Calculated properties

(010) ordered Hg₀.₅Cd₀.₅S surface (Pmn2₁), terminated by HgS over HgS, from the bulk band edges
functional: HSE06 hybrid DFT
conduction band minimum below the vacuum level: 5.1 eV

TaCuPS₅ (P-1)
functional: r²SCAN+rVV10
calculated monolayer band gap: 0.77 eV
calculated SOC-included band gap Eg of the monolayer: 0.76 eV